Calculated properties

| Formula | Theory | Remark | Highest occupied level relative to the bulk valence band maximum [eV] | Lowest empty level relative to the bulk conduction band minimum [eV] |
|---|---|---|---|---|
| Σ5 (430)/(100)[001] asymmetric tilt grain boundary in diamond-cubic Si | r2SCAN | from thin grains and few k-points, so it can be tenths of an eV off | -0.08 | 0.07 |